RaZnOTe (Cmcm) by r2SCAN (remark: without LO-TO splitting) => highest zone-center phonon frequency 531 cm-1